{"formula": "bare Pt(111) substrate", "case": "ordered monolayer of the alcohol C8H18O (R-OH → RO* + ½ H2, R = octyl), 4.28 molecules/nm², 2 per cell", "xc": "optB88-vdW on rev-vdW-DF2 geometries", "remark": "not checked against measurements; noisy by about 0.05 eV", "work function of the uncoated surface [eV]": 5.99}